Calculated properties

scission by HF(aq) with H3PO4(aq) of the Si–N bond in the Si(NH2)3-NH2 cluster model of SiN_x, 1 M pre-complexed etchant, +3 explicit H2O, associative route by LC-ωPBE-D3(BJ)/SMD//B3LYP-D4 (remark: this method missed its lab check) -> ΔG‡ of TS4 (Si–N bond scission) measured from the separated reactants at 25 °C -109.5 kJ mol⁻¹, Gibbs free energy change from the separated reactants to the product complex at 25 °C -167.4 kJ mol⁻¹
reaction of Zr(OH)2F–OZr(OH)3 (model compound for ZrO2) with HF and the H3O⁺ ion that cleaves the Zr–O linkage in water, pathway with the new ligand coordinating to the metal first, 3 additional explicit waters, preformed etchant complex at 1 mol/L by PBE0-D3(BJ)/SMD//B3LYP-D4 (remark: this method missed its lab check; includes the metal's uptake of water; the metal may hold too few waters; forms with a further bridge, which can be much lower, were left out) -> ΔG‡ of TS4 (Zr–O bond scission) measured from the separated reactants at 25 °C -94.2 kJ mol⁻¹, Gibbs free energy change from the separated reactants to the product complex at 25 °C -106.2 kJ mol⁻¹
Si-Si bond cleavage in SiH2(OH)-SiF3 (a cluster model of silicon) by HF2⁻ in aqueous solution, explicit solvation by 3 further H2O, 1 mol dm⁻³ etchant, by an associative mechanism by ωB97M-V/SMD//B3LYP-D4 (remark: this method missed its lab check; in ωB97M-V/SMD it lies below a neighboring minimum, so is no barrier from that side) -> G(TS4) − G(separated reactants) for H transfer at 25 °C -18.3 kJ mol⁻¹
the aqueous cleavage of the Si-N bond of Si(NH2)F2-NH2 (a cluster model of silicon nitride) by F⁻, 3 further explicit waters, etchant at 1 mol/L, associative path by ωB97M-V/C-PCM//B3LYP-D4 (remark: this method missed its lab check) -> free energy of the fourth transition state (forming the Si–F bond) with respect to the isolated reactants at 25 °C 31.5 kJ mol⁻¹, ΔG_IM4 relative to the sum of the isolated reactants (adduct, T = 25 °C) -15.3 kJ mol⁻¹, Gibbs energy change from the isolated reactants to the fifth transition state (H transfer) at 25 °C -9.6 kJ mol⁻¹, ΔG for forming the fifth intermediate, an adduct, from the separate reactants at 25 °C -14.2 kJ mol⁻¹, Gibbs energy of the sixth transition state relative to the separated reactants (H transfer, 25 °C) 3.7 kJ/mol, ΔG(isolated reactants → adduct IM6) at 25 °C 1.0 kJ mol⁻¹